When the etch reaction PbF2(s) + H(Me2amd)(g) → PbF(Me2amd)(g) + HF(g) (Me2amd = N,N'-dimethylacetamidinate) of PbF2(s) (space group Fm-3m) is calculated with HSE06-D3(BJ)//r2SCAN+rVV10 (remark: only r2SCAN+rVV10 has a lab check's verdict), the energy of the overall reaction per atom removed is 2.48 eV.

When the reaction Al* + 3 F* + 2 HCl(g) → Al vacancy + AlFCl2(g) + 2 HF(g) at a top Al atom (originally bonded to 6 F) on 6-fold site of α-AlF3(01-12) (in-plane supercell area: 1.92 nm2) is calculated with RPBE//r2SCAN+rVV10 (remark: r2SCAN+rVV10 missed its lab check on which materials etch), the energy of the overall reaction per atom removed is 3.72 eV.

We ran RPBE//r2SCAN+rVV10 on the reaction Al* + 3 HCl(g) + CH3CN(g) → Al vacancy holding 3 H + AlCl3(CH3CN)(g) at a top Al atom (originally bonded to 3 O) on adsorbate-free α-Al2O3(0001) (in-plane supercell area: 1.37 nm2) (remark: not checked against measurements) and found that its energy of the overall reaction per atom removed is -2.22 eV.

We ran ωB97M-V//r2SCAN+rVV10 on the etch reaction CaF2(s) + H2(g) → CaHF(g) + HF(g) of bulk CaF2 (space group Fm-3m) (remark: only r2SCAN+rVV10 has a lab check's verdict) and found that its energy of the overall reaction per atom removed is 6.70 eV.

When the reaction Hf* + 4 F* + 2 pyridine(g) → Hf vacancy + HfF4(py)2(g) (py = pyridine) at a top Hf atom (originally bonded to 6 F) on amorphous HfOF2 (in-plane supercell area: 1.39 nm2) is calculated with HSE06-D3(BJ)//r2SCAN+rVV10 (remark: not checked against measurements; one site of one small amorphous model), the energy of the overall reaction per atom removed is 0.42 eV.

When the reaction Cr* + 3 F* + 3 SiCl4(g) → Cr vacancy + CrCl3(g) + 3 SiFCl3(g) at a top Cr atom (originally bonded to 5 F) on 5-fold site on the CrF3(01-12) surface (in-plane supercell area: 1.27 nm2) is calculated with HSE06-D3(BJ)//r2SCAN+rVV10 (remark: r2SCAN+rVV10 missed its lab check on which materials etch; includes a rearrangement of the surface), the energy of the overall reaction per atom removed is 4.11 eV.

When the reaction Zr* + 4 F* + 4 C2H6(g) → Zr vacancy + Zr(C2H5)4(g) + 4 HF(g) at a top Zr atom (originally bonded to 6 F) on beta-ZrF4 (-111) (in-plane supercell area: 1.80 nm2) is calculated with RPBE//r2SCAN+rVV10 (remark: r2SCAN+rVV10 missed its lab check on which materials etch), the energy of the overall reaction per atom removed is 10.87 eV.

When the reaction Sc* + 3 F* + H(Me2amd)(g) → Sc vacancy + ScF2(Me2amd)(g) + HF(g) (Me2amd = N,N'-dimethylacetamidinate) at a top Sc atom (originally bonded to 6 F) on sixfold-coordinated site on ScF3(100) (in-plane supercell area: 1.62 nm2) is calculated with ωB97M-V//r2SCAN+rVV10 (remark: r2SCAN+rVV10 missed its lab check on which materials etch; includes a rearrangement of the surface; the vacancy's form may be peculiar to r2SCAN+rVV10), the energy of the overall reaction per atom removed is 4.48 eV.

We ran ωB97M-V//r2SCAN+rVV10 on the reaction Ga* + 3 F* + H(Me2amd)(g) → Ga vacancy + GaF2(Me2amd)(g) + HF(g) (Me2amd = N,N'-dimethylacetamidinate) at a top Ga atom (originally bonded to 5 F) on amorphous GaF3 (in-plane supercell area: 1.39 nm2) (remark: r2SCAN+rVV10 missed its lab check on which materials etch; one site of one small amorphous model) and found that its energy of the overall reaction per atom removed is 2.26 eV.

We ran r2SCAN+rVV10 on the etch reaction FeF3(s) + Hhfac(g) → FeF2(hfac)(g) + HF(g) of FeF3(s) (space group R-3c) and found that its energy of the overall reaction per atom removed is 2.12 eV.

When the reaction Zr* + 4 F* + 4 SiI4(g) → Zr vacancy + ZrI4(g) + 4 SiFI3(g) at a top Zr atom (originally bonded to 6 F) on β-ZrF4(-111) (1.80 nm² cell) is calculated with HSE06-D3(BJ)//r2SCAN+rVV10 (remark: r2SCAN+rVV10 missed its lab check on which materials etch), the energy of the overall reaction per atom removed is 1.66 eV.

When the reaction Cu* + Cl* + CH3CN(g) → Cu vacancy + CuCl(CH3CN)(g) at a top Cu atom (originally bonded to 3 Cl) on (110) CuCl surface (in-plane supercell area: 1.60 nm2) is calculated with rev-vdW-DF2//r2SCAN+rVV10 (remark: not checked against measurements; the whole slab distorted, so it may not be the real surface), the energy of the overall reaction per atom removed is 0.58 eV.

We ran RPBE//r2SCAN+rVV10 on the reaction Zn* + 2 F* + 2 CH3COOH(g) → Zn vacancy + Zn(CH3COO)2(g) + 2 HF(g) at a top Zn atom (originally bonded to 5 F) on (110) ZnF2 surface (in-plane supercell area: 1.65 nm2) (remark: r2SCAN+rVV10 missed its lab check on which materials etch) and found that its energy of the overall reaction per atom removed is 1.63 eV.

When the etch reaction SnF4(s) + N2H4(g) → SnF4(N2H4)(g) of SnF4(s) (space group I4/mmm) is calculated with HSE06-D3(BJ)//r2SCAN+rVV10 (remark: only r2SCAN+rVV10 has a lab check's verdict), the energy of the overall reaction per atom removed is 0.44 eV.

When the reaction Sn* + 4 F* + 2 SiI4(g) → Sn vacancy + SnF2I2(g) + 2 SiFI3(g) at a top Sn atom (originally bonded to 5 O and 1 F) on fluorinated rutile SnO2(110) slab with 9.3 surface F per nm² (in-plane supercell area: 1.29 nm2) is calculated with RPBE//r2SCAN+rVV10 (remark: r2SCAN+rVV10 missed its lab check on which materials etch; sensitive to the slab's thickness), the energy of the overall reaction per atom removed is 0.35 eV.

When the reaction Hf* + 4 F* + en(g) → Hf vacancy + HfF4(en)(g) (en = ethylenediamine) at a top Hf atom (originally bonded to 6 F) on HfF4(100) (1.52 nm² cell) is calculated with RPBE//r2SCAN+rVV10 (remark: not checked against measurements), the energy of the overall reaction per atom removed is -0.39 eV.